Computed values

Q: What does r2SCAN+rVV10 give for one V atom on ideal, vacancy-free freestanding monolayer graphene (at its adsorption site)?
A: The QTAIM charge of V is 0.59 e and the nearest-neighbor V–C distance is 2.30 angstrom.